compound & space group & functional & result & measured \\
\hline
cubic TiC & - & r2SCAN meta-GGA & lattice constant a 4.328 Å & a = 4.31 Å (fcc, 298 K) \\
Li2WO3(TeO3) & P21/c & DFT (PBEsol) & lattice constant b 12.939 Å; lattice constant c 8.498 Å; cell angle β 125.23 degrees & - \\